Computed values

HfPd [P4/nmm] was studied in HSE06, where its compression modulus equals 143 GPa.
Within PBEsol, Ca2ZnWO6 [R3] is found to have a ΔE<sub>f</sub> of -2.54 eV atom⁻¹.
Within HSE12s, MnPtCoAl [F-43m] is found to have a total magnetic moment per atom of 1.47 μB per atom.
Within r2SCAN+D3(BJ), C<sub>26</sub>H<sub>8</sub>Br<sub>2</sub>F<sub>14</sub>N<sub>2</sub>O<sub>4</sub> [P-1] (remark: doubtful: two programs disagree under rVV10) is found to have a CBM effective mass of 3.77 m_e.
Pd2AuTe6 [P-31m] (ε_biax = +2.4% in the (0001) plane, all other strains zero) was studied in r2SCAN, where its density of electronic states g(E) within roughly 0.2 eV on either side of the Fermi level equals 0.528 states/eV per atom, its elastic strain energy equals 14.43 meV/atom and its average in-plane stress (tensile positive) equals 3.541 GPa.
WMnSe4 [C2/m] was studied in SOGGA (remark: doubtful: it includes the strain energy of another functional's geometry), where its ΔE<sub>f</sub> equals -0.33 eV atom⁻¹.
C6H8B2Te4 [P-1] (at 1 GPa) was studied in DSH, where its calculated smallest direct gap equals 2.654 eV.
CoIn<sub>2</sub> [Fm-3m] was studied in LDA+SOC, where its density of electronic states g(E) within roughly 0.2 eV on either side of the Fermi level equals 0.801 states/eV per atom.